| Compound | System | Functional | Remark | CBM depth below vacuum [eV] |
|---|---|---|---|---|
| MoS4W | two-dimensional structure | revPBE | - | 3.9 |
| Al2GaIn3Se4Te2 | two-dimensional structure, uniaxial ε = +0.75% along the shortest lattice translation | PBE+D4 | - | 4.0 |
| GeSSe | sheet | HSE | doubtful | 5.7 |
| GeSe | sheet, +2% biaxial strain in its plane | HSE06@PBE | - | 3.3 |